Q: What does r²SCAN+rVV10 give for rhombohedral Zn₄TeSe₃ [R3m, #160]?
A: The density ρ is 5.46 g/cm³, the formation energy with respect to competing phases is 23 meV per atom and the cohesion energy is 2.90 eV atom⁻¹.